First-principles data

Crystal	Symmetry	Case	Method	Remark	Result
ordered In0.5Al0.5BAs2	I-42m	-	v2-sregTM	-	electron band mass 0.23 m_0
B6LaY2	R-3m	under biaxial strain of +3% in the (0001) plane	GGA-PBEsol	-	DOS within ~0.2 eV of E_F 0.417 states/eV per atom; total energy per atom referenced to zero strain 14.31 meV/atom; average in-plane stress (σ_xx + σ_yy)/2 (tensile > 0) 5.376 GPa
AlCdF5	Immm	-	GGA-PBEsol	-	heat of formation -2.91 eV atom⁻¹
Cu2SiZr	P6_3/mmc	-	HSE06 hybrid DFT	doubtful: it includes the strain energy of another functional's geometry	heat of formation -0.39 eV atom⁻¹
C13H10N4Te5	C2	under biaxial strain of +1.5% in the (010) plane	rVV10	-	hole eff. mass (directional harmonic avg.) 1.078 m_0; total energy per atom referenced to zero strain 0.663 meV/atom; average in-plane stress (σ_xx + σ_yy)/2 (tensile > 0) 0.435 GPa
Bi2OSr5Te	P4/mmm	-	GGA-PBEsol	-	heat of formation -1.56 eV atom⁻¹
Ag6Co	R-3m	-	r2SCAN meta-GGA	-	DOS within ~0.2 eV of E_F 0.378 states/eV per atom; spin polarisation near the Fermi level -34.54 %; maximum spin magnetic moment on a single atom 2.036 μB
Nb4Rh6Ta3	R-3m	-	GGA-PBEsol	-	heat of formation -0.43 eV atom⁻¹
ordered Ba2.5Sr0.5LaIn4	I4/mmm	under biaxial strain of -1% in the (100) plane	GGA-PBEsol	-	volume per atom 33.6 Å3/atom
Mo2S4SnTe2	Cm	-	r2SCAN+rVV10	-	theoretical density 5.432 g/cm3; mean NN distance 2.526 Å; lattice parameter a 15.17 Å; b 3.408 Å; lattice constant c 8.891 Å; ∠(a, c) of the conventional cell 112.6 deg
MoO6Pb3	C2/m	under biaxial strain of -1% in the (001) plane	HSE12s	-	calculated smallest direct gap 2.090 eV; median optical excitation energy 5.822 eV
B2NbV	P-1	-	MS-PBEl	-	DOS within ~0.4 eV of E_F 0.290 states/eV per atom